Calculated properties

With r2SCAN+rVV10, with independent particles, we obtain for Ba3Ge2N2 [P21/m] a film's extinction coefficient k at 365 nm of 1.38 and a film's refractive index n at 365 nm of 2.57.

Calculations on Hf2CuSi2 [C2/m] with r2SCAN, with independent particles yield a film's extinction coefficient k at 365 nm of 2.38 and a film's refractive index n at 365 nm of 3.05.

Calculations on Hf3CoGe3 [C2/m] with r2SCAN, with independent particles yield a film's extinction coefficient k at 365 nm of 2.35 and a film's refractive index n at 365 nm of 3.02.

Calculations on Cu2PSe3 [Imm2] with r2SCAN, with independent particles yield a film's extinction coefficient k at 365 nm of 1.75 and a film's refractive index n at 365 nm of 2.99.